compound	case	theory	remark	result
adsorbate-free Ru(0001)	band of the symmetric N-C stretch of CH3 bonded to N (one mode per cell) at the reacting site before the step NMe2* + H* → HNMe2 (earlier: HNMe2 dissociates at a bond to H), 1.0 nm² supercell	rev-vdW-DF2	-	average length of the stretching bonds 1.468 Å
hydroxylated α-Al2O3(1-102) surface with 4.1 terminal and 4.1 bridging OH groups per nm²	band of the O-H stretch of hydrogen-bonded OH bonded to three Al (the highest in wavenumber of 3 such; one mode per cell) at the reacting site after the step O-H* + SiMe3(NMe2) → O-SiMe3* + HNMe2, 1.2 nm² supercell	DFT (PBEsol)	the product may have lower forms	average length of the stretching bonds 1.040 Å
SiO2(101) (α-cristobalite, 4.9 single silanols/nm²)	band of the symmetric Ga-C stretch of CH3 bonded to Ga (one mode per cell) at the reacting site after the step Hf-O-H* + GaMe3 → Hf-O-GaMe2* + CH4 (earlier: HfCl4 binds at O-H and loses Cl as HCl, then H2O replaces the grafted group's Cl with OH, releasing HCl (three times)), 1.6 nm² supercell	DFT (PBEsol)	the product may have lower forms	average length of the stretching bonds 1.945 Å
clean Si(001)-2×1	band of the Ge-Si stretch of SiH bonded to two Cl and Ge (one mode per cell) at the reacting site after the step SiH2Cl2(g) → SiHCl2* + H* (at the two atoms of one dimer (bare Ge and bare Ge)), 2.4 nm² cell	DFT (PBEsol)	the product may have lower forms	average length of the stretching bonds 2.367 Å
MgO(111) surface carrying 13.1 bridging OH groups per nm²	band of the symmetric C-H stretch of CH3 bonded to N (one mode per cell) at the reacting site after the step O-H* + Hf(NMe2)4 → O-Hf(NMe2)3* + HNMe2, 0.9 nm² supercell	DFT (PBEsol)	the product may have lower forms	average length of the stretching bonds 1.114 Å
amorphous InGaZnO4 surface model (OH coverage = 6.9 nm⁻²)	band of the antisymmetric W-F stretch of F bonded to W (one mode per cell) at the reacting site before the step O-H* + O-WF5* → (O)2WF4* + HF (earlier: WF6 binds at O-H and loses F as HF), 1.2 nm² supercell	DFT (PBEsol)	one small patch, and a learned potential made the glass	average length of the stretching bonds 1.914 Å
Si0.5Ge0.5(100), with OH on each dimer's Si and H on its Ge, on alternate sides of the row	band of the Si-O stretch of OH bonded to Si (mixed with the bend of OH bonded to Si; motion of the slab's own bonds; 2 modes per cell) at the reacting site after the step O-H* + SiMe3(NMe2) → O-SiMe3* + HNMe2, 1.2 nm² cell	rev-vdW-DF2	one random arrangement of the alloy; the product may have lower forms	average length of the stretching bonds 1.675 Å
adsorbate-free Mo(110)	band of the symmetric C-H stretch of CH3 bonded to C (2 modes per cell) at the reacting site after the step Ru(dmbd)(CO)3 → Ru(dmbd)(CO)2* + CO* (dmbd = 2,3-dimethylbutadiene), 1.1 nm² supercell	r²SCAN+rVV10	the product may have lower forms	average length of the stretching bonds 1.095 Å; longitudinal interatomic force constant (Cartesian IFC) of the bond 29.3 eV/Å²
otherwise H-passivated cubic (3C) SiC(001)-2×1	band of the Si-H stretch of SiH bonded to two C and Si (one mode per cell) beside the reacting site before the step C2H2(g) → C2H2* (at the two atoms of one dimer (bare Si and bare Si)), 1.5 nm² supercell	DFT (PBEsol)	-	average length of the stretching bonds 1.498 Å
bare monoclinic HfO2(-111)	band of the symmetric N-C stretch of CH3 bonded to N (the lower in wavenumber of 2 such; one mode per cell) at the reacting site after the step SiMe2(NMe2)2 → SiMe2(NMe2)* + NMe2*, 1.3 nm² cell	DFT (PBEsol)	the product may have lower forms	average length of the stretching bonds 1.472 Å
adsorbate-free Ir(111)	band of the symmetric Ir-N stretch of N bonded to two C and two Ir (mixed with the torsion of CH3 bonded to N; motion of the slab's own bonds; one mode per cell) at the reacting site after the step SiMe3* → SiMe2* + Me* (earlier: SiMe3(NMe2) dissociates at its bond to NMe2), 1.0 nm² supercell	DFT (PBEsol)	the product may have lower forms	average length of the stretching bonds 2.119 Å
β-Si3N4(0001) with 6.0 NH2/nm² and 6.0 NH/nm²	band of the C-H stretch of CH bonded to two C and Ru (5 modes per cell) at the reacting site after the step N-H* + RuCp2 → N-Ru(C5H5)* + CpH, 1.5 nm² supercell	DFT (PBEsol)	the product may have lower forms	average length of the stretching bonds 1.092 Å
bare Ge(001) slab with the (2×1) reconstruction	band of the antisymmetric P-H stretch of PH2 bonded to Ge (one mode per cell) at the reacting site after the step PH3(g) → PH2* + H* (at the two atoms of one dimer (bare Ge and bare Ge)), 2.6 nm² supercell	r²SCAN+rVV10	the product may have lower forms	average length of the stretching bonds 1.424 Å; longitudinal interatomic force constant (Cartesian IFC) of the bond 19.5 eV/Å²
TiN(111), with a full layer of F in the places of the next N	band of the symmetric Ti-F stretch of F bonded to three Ti (the higher in wavenumber of 2 such; one mode per cell), 0.9 nm² supercell	r²SCAN+rVV10	an idealized termination	average length of the stretching bonds 2.129 Å; longitudinal interatomic force constant (Cartesian IFC) of the bond 4.0 eV/Å²
AlN(10-10), with one NH2 on each top Al and one H on each top N	band of the Al-N stretch of NH2 bonded to Al (mixed with the motion of the slab's own bonds; the lower in wavenumber of 2 such; 5 modes per cell) at the reacting site before the step N-H* + MoO2Cl2 → N-MoO2Cl* + HCl, 0.9 nm² cell	r²SCAN+rVV10	-	average length of the stretching bonds 1.829 Å; longitudinal interatomic force constant (Cartesian IFC) of the bond 15.4 eV/Å²